First-principles data

Calculations on MgNiPd6 in P4/mmm with DFT (r2SCAN) yield an electrons per atom (filled shells, Ni 3d) of 8.7, a band centre from the Fermi level (filled shells, Ni 3d) of -2.02 eV, an electrons per atom (filled shells, Pd 4d) of 9.4 and a band centre from the Fermi level (filled shells, Pd 4d) of -2.74 eV.